Simulation summary

When InGa$_{3}$Se$_{4}$I$_{4}$ (space group P1, #1) is calculated with r2SCAN+D3(BJ)-ATM+SOC (remark: doubtful: it includes the strain energy of another functional's geometry), the energy of mixing from GaSeI and InSeI in the C2/m structure is 3.365 meV/atom.